With revTPSS, we obtain for LiAgB2S4 (I-4) a volume of 15 Å³/atom.
Calculations on TiSi2-type RuAl2 (uniaxial strain ε = +0.75% along [010]) with evGW0@r2SCAN yield a calculated smallest direct gap of 1.549 eV.
With DFT (PBEsol), we obtain for BaSrZn2SiGe (#156) a formation energy of -0.5 eV/atom.
Calculations on RbHS (#63) (+1% (001) biaxial strain) with SevenNet-l3i5 (machine-learned potential) yield a volume of 28 Å³/atom.